DFT results

## a-HfO$_{2}$ with an OH site density of 6.7 sites/nm², reaction [C7H5O2]* + HfCl4 → Cl* + [C7H5O2]HfCl3* at a full inhibitor layer of benzoic acid (bound by PhCOOH + OH* → C7H5O2* + H2O; 5.0 per nm²), less one molecule per cell,, 1.19 nm² supercell
HSE06-D3(BJ)//r2SCAN+rVV10 results
remark: not checked against measurements; an unconfirmed saddle; one patch of a glass that a learned potential made
ΔE$_{TS}$ (vs. separated reactants): -0.06 eV
E$_{TS}$ − E$_{IS}$, with the adsorbed state as initial state (IS): 0.60 eV